We ran r2SCAN+rVV10 shifted to the HSE06 gap on Ag2 Br6 Ca1 Hg1 (R3, rhombohedral) and found that its ordinary refractive index at 589 nm is 2.21 and its RI at 589 nm (along c) is 2.20.
When F12 Mn1 Sb2 (P-1, triclinic) is calculated with r2SCAN+U+rVV10 shifted to the HSE06 gap, the threshold energy for direct absorption of 1 per micrometer is 5.24 eV, the theoretical energy difference ΔE (absorption onset minus band gap) is 0.61 eV, the threshold energy for direct absorption of 10 per micrometer is 5.76 eV, the direct absorption coefficient at 589 nm is 0.00 per μm and the ideal solar conversion efficiency of a 0.5 micron thick PV cell without phonon-assisted absorption is 0.0 %.
When BaCaF4 (I41/amd) is calculated with r²SCAN, the formation energy per atom is -4.16 eV atom⁻¹.
When F12 Na2 Ni1 Rh3 (R-3m, rhombohedral) is calculated with HSE06, the theoretical band gap Eg is 0.00 eV.